formula, symmetry, method, remark, ΔEf [eV/atom]
monoclinic Al₃In₃SSeTe₄, "Cm, #8", PET-MAD-S 1.6 (machine-learned potential), doubtful: it includes the strain energy of another functional's geometry, -0.55